Calculated properties

1. chlorinated monoclinic HfO2(-111), with 2.3 terminal Cl and 6.9 bridging Cl per nm², recoil ejection of HfCl3 from the surface, kick along the outward normal to the group HfCl3 as a whole with ligands that it shared with its neighbours, which has 4 Hf-O and 5 Cl-Hf bonds to the surface and whose Hf lies 2.16 Å below the highest atom, 1.31 nm² cell at 0 K: r2SCAN molecular dynamics (remark: not checked against measurements; may be off, as the trajectory didn't conserve energy well; the threshold for a recoil of one of its atoms alone could be quite different) threshold recoil energy 16.8 eV, ratio of the threshold recoil energy to the frozen-atom removal energy 1.09
2. H-passivated Si(110) (one H per top-layer Si), recoil ejection of H from the surface, kick 50° from the outward normal at a random open azimuth to the H atom, which has 1 H-Si bond to the surface and is outermost, 1.25 nm² cell at 0 K: r2SCAN molecular dynamics (remark: this method missed its lab check on differences between elements' cohesive energies) threshold recoil energy 4.03 eV, ratio of the threshold recoil energy to the frozen-atom removal energy 1.15